Task: estimate the r²SCAN+D3(BJ) result for monoclinic FrAu2CuTe2 [C2/m, no. 12].
Answer: directionally averaged hole effective mass (harmonic mean) 0.542 m0